First-principles data

Compound	Symmetry	System	Method	Remark	Result
K3Ta2SbO9	No. 164	-	GGA-PBEsol	without LO-TO splitting	highest zone-center phonon frequency 891 cm⁻¹
YLuVAsO8	I-4m2	-	GGA-PBEsol	-	calculated smallest direct gap 3.451 eV
wolframite-type scandium tantalate	-	under uniaxial strain of -2% in the [010] direction	HSE12s+SOC	-	volume 11.4 Å³ per atom
CsCo2P2	No. 139	under uniaxial strain of -1.6% in the [001] direction	r²SCAN	-	density of states within about 0.2 eV of the Fermi level 0.472 states/eV per atom; energy relative to the unstrained cell 1.317 meV/atom; uniaxial stress, positive in tension -1.287 GPa